Simulation summary

Formula & Space group & Functional & Calculated energy gap including spin-orbit interaction [eV] \\
\hline
Pd3In2Bi2 & R-3m & r²SCAN+rVV10 & 0.00 \\
titanium nickel antimonide (Ti$_6$NiSb$_2$) & P$\bar{6}$2m & DFT (r2SCAN) & 0.00 \\
intermetallic La$_6$RuIr$_2$Pd & R3 & DFT (r2SCAN) & 0.00 \\
intermetallic Hf$_2$PdZn$_3$ & Fmmm & DFT (r2SCAN) & 0.00 \\
strontium tin silicide (Sr$_4$SnSi$_3$) & Pmm2 & DFT (r2SCAN) & 0.00 \\
lanthanum iridium gold silicide (La$_2$Ir$_3$AuSi$_4$) & P$\bar{4}$m2 & DFT (r2SCAN) & 0.00 \\
intermetallic Zr$_5$Bi & Cmmm & DFT (r2SCAN) & 0.00 \\
intermetallic WNi$_4$Pt$_5$ & P4/mmm & DFT (r2SCAN) & 0.00 \\